Simulation summary

Q: What does r²SCAN+rVV10 give for rhombohedral LiGe$_{2}$P$_{2}$ in R-3m?
A: The heat of formation is -0.22 eV per atom.

Task: estimate the Boltzmann equation in PBEsol result for hexagonal Li$_{2}$O$_{2}$ in P6$_{3}$/mmc (temperature: 300).
Answer: mean κ$_{L}$ at room temperature (BTE, PBEsol) 5.69 W/mK, lowest directional κ$_{L}$ at room temperature from the PBEsol phonon Boltzmann transport equation 4.78 W/mK, max/min anisotropy ratio of κ$_{lat}$ at room temperature from Boltzmann transport calculations using the PBEsol functional 1.29, average fractional linewidth Γ/ω at room temperature from the phonon BTE with PBEsol force constants 4.8 % and interband tunnelling share of κ$_{lat}$ at room temperature (Boltzmann equation, PBEsol functional) 10 %